With r2SCAN, we obtain for Ba3 O7 Ru1 (P4/mbm) a shear modulus μ of 32.9 GPa, an E-modulus of 87.2 GPa, a Poisson ratio (ν) of 0.33, a density of 6.04 g cm⁻³, a bulk modulus (K) of 82.1 GPa and a universal anisotropy of 2.5.

With r2SCAN, we obtain for Cu3 Ni1 Zn4 (P4/mmm) a shear modulus μ of 41.6 GPa, an E-modulus of 114 GPa, a Poisson ratio (ν) of 0.37, a density of 8.66 g cm⁻³, a bulk modulus (K) of 141 GPa and a universal anisotropy of 9.1.

With r2SCAN+rVV10, we obtain for Bi1 F5 (I4/m) a shear modulus μ of 21.5 GPa, an E-modulus of 52.4 GPa, a Poisson ratio (ν) of 0.22, a density of 5.99 g cm⁻³, a bulk modulus (K) of 22.1 GPa and a universal anisotropy of 5.2. Experiment gives Bi1 F5 (I4/m) a density of 5.55 g/cm³ (298 K).

Calculations on Al3 Ni2 V1 (P4/mmm) with r2SCAN yield a shear modulus μ of 86.5 GPa, an E-modulus of 216 GPa, a Poisson ratio (ν) of 0.25, a density of 5.43 g cm⁻³, a bulk modulus (K) of 144 GPa and a universal anisotropy of 1.2.

With r2SCAN, we obtain for Fe1 Ru1 Sn1 Ti1 (F-43m) a shear modulus μ of 108 GPa, an E-modulus of 270 GPa, a Poisson ratio (ν) of 0.25, a density of 9.20 g cm⁻³, a bulk modulus (K) of 177 GPa and a universal anisotropy of 0.01.

With r2SCAN, we obtain for Hf2 Mg2 Ti1 (I4/mmm) a shear modulus μ of 46.0 GPa, an E-modulus of 114 GPa, a Poisson ratio (ν) of 0.23, a density of 7.09 g cm⁻³, a bulk modulus (K) of 70.8 GPa and a universal anisotropy of 0.92.

With r2SCAN, we obtain for La4 Pd4 Sr1 (I4/m) a shear modulus μ of 15.6 GPa, an E-modulus of 41.6 GPa, a Poisson ratio (ν) of 0.34, a density of 6.32 g cm⁻³, a bulk modulus (K) of 41.9 GPa and a universal anisotropy of 0.81.

With r2SCAN+U, we obtain for Mn1 O7 P2 (P2_1/c) a shear modulus μ of 60.6 GPa, an E-modulus of 148 GPa, a Poisson ratio (ν) of 0.22, a density of 3.29 g cm⁻³, a bulk modulus (K) of 82.8 GPa and a universal anisotropy of 1.1.

Calculations on Ba2 Mn1 O6 Sb1 (I4/mmm) with r2SCAN+U yield a shear modulus μ of 87.3 GPa, an E-modulus of 215 GPa, a Poisson ratio (ν) of 0.23, a density of 6.74 g cm⁻³, a bulk modulus (K) of 128 GPa and a universal anisotropy of 0.47.

With r2SCAN, we obtain for Ir2 Ni1 Rh1 (Pmm2) a shear modulus μ of 166 GPa, an E-modulus of 422 GPa, a Poisson ratio (ν) of 0.27, a density of 17.1 g cm⁻³, a bulk modulus (K) of 303 GPa and a universal anisotropy of 0.49.

Calculations on Pd1 Ti6 Zn1 (Pm-3) with r2SCAN yield a shear modulus μ of 50.6 GPa, an E-modulus of 134 GPa, a Poisson ratio (ν) of 0.32, a density of 5.92 g cm⁻³, a bulk modulus (K) of 127 GPa and a universal anisotropy of 0.21.

Calculations on Al3 Fe4 Ti2 (P-3m1) with r2SCAN yield a shear modulus μ of 105 GPa, an E-modulus of 258 GPa, a Poisson ratio (ν) of 0.23, a density of 5.87 g cm⁻³, a bulk modulus (K) of 159 GPa and a universal anisotropy of 0.72.

Calculations on Ba5 F1 Ge3 (I4/mcm) with r2SCAN yield a shear modulus μ of 17.3 GPa, an E-modulus of 43.6 GPa, a Poisson ratio (ν) of 0.26, a density of 5.09 g cm⁻³, a bulk modulus (K) of 29.8 GPa and a universal anisotropy of 0.22.

Calculations on Ag3HfS4 (P-43m) with r2SCAN+rVV10 yield a shear modulus μ of 8.3 GPa, an E-modulus of 22.5 GPa, a Poisson ratio (ν) of 0.36, a density of 4.74 g cm⁻³, a bulk modulus (K) of 26.6 GPa and a universal anisotropy of 5.0.

Calculations on Co1 Ni3 P2 (Ibam) with r2SCAN yield a shear modulus μ of 53.2 GPa, an E-modulus of 147 GPa, a Poisson ratio (ν) of 0.38, a density of 7.43 g cm⁻³, a bulk modulus (K) of 201 GPa and a universal anisotropy of 1.2.

With r2SCAN, we obtain for W2Ir3Zn (P4/mmm) a shear modulus μ of 162 GPa, an E-modulus of 412 GPa, a Poisson ratio (ν) of 0.27, a density of 19.3 g cm⁻³, a bulk modulus (K) of 295 GPa and a universal anisotropy of 0.44.

Calculations on Cr3 Ge1 N1 (P-42_1m) with r2SCAN yield a shear modulus μ of 65.2 GPa, an E-modulus of 167 GPa, a Poisson ratio (ν) of 0.28, a density of 6.41 g cm⁻³, a bulk modulus (K) of 125 GPa and a universal anisotropy of 0.35.

Calculations on O7 P1 Sr2 V1 (Cm) with r2SCAN yield a shear modulus μ of 22.4 GPa, an E-modulus of 60.9 GPa, a Poisson ratio (ν) of 0.36, a density of 3.58 g cm⁻³, a bulk modulus (K) of 68.8 GPa and a universal anisotropy of 10.

Calculations on B1 Ba1 F2 Ga1 O3 (P6_3/m) with r2SCAN yield a shear modulus μ of 43.0 GPa, an E-modulus of 109 GPa, a Poisson ratio (ν) of 0.27, a density of 5.08 g cm⁻³, a bulk modulus (K) of 72.3 GPa and a universal anisotropy of 0.31.

With r2SCAN, we obtain for YBiIrO6 (P-31c) a shear modulus μ of 55.6 GPa, an E-modulus of 144 GPa, a Poisson ratio (ν) of 0.30, a density of 7.78 g cm⁻³, a bulk modulus (K) of 108 GPa and a universal anisotropy of 0.87.

Calculations on Al2 Cu1 Ni3 Zr2 (P3m1) with r2SCAN yield a shear modulus μ of 75.2 GPa, an E-modulus of 194 GPa, a Poisson ratio (ν) of 0.29, a density of 6.73 g cm⁻³, a bulk modulus (K) of 154 GPa and a universal anisotropy of 0.07.

Calculations on F1 N5 Y6 (C2/m) with r2SCAN yield a shear modulus μ of 107 GPa, an E-modulus of 260 GPa, a Poisson ratio (ν) of 0.21, a density of 5.86 g cm⁻³, a bulk modulus (K) of 150 GPa and a universal anisotropy of 0.02.

With r2SCAN, we obtain for Ir1 Rh1 Ti4 (C2/m) a shear modulus μ of 98.8 GPa, an E-modulus of 251 GPa, a Poisson ratio (ν) of 0.27, a density of 8.84 g cm⁻³, a bulk modulus (K) of 183 GPa and a universal anisotropy of 0.15.

With r2SCAN, we obtain for Pt5 Sc1 (Cmmm) a shear modulus μ of 84.5 GPa, an E-modulus of 226 GPa, a Poisson ratio (ν) of 0.34, a density of 18.1 g cm⁻³, a bulk modulus (K) of 231 GPa and a universal anisotropy of 0.50.